Q: What does r²SCAN+rVV10 give for CO₂ adsorbed on hydroxylated wurtzite ZnO(0001) with 5.6 bridging OH per nm² (molecular adsorption, coverage 0.92 nm⁻²) (remark: the slab has an unscreened polarization field; a bond of the surface opens)?
A: The minimum O-Zn distance between adsorbate O and surface Zn is 2.00 angstrom, the minimum C-O distance between adsorbate C and surface O is 1.32 angstrom, the closest H···O hydrogen-bonding contact, surface O-H as donor is 2.10 angstrom and the largest C-O bond length change, adsorbed minus free molecule is 0.125 angstrom.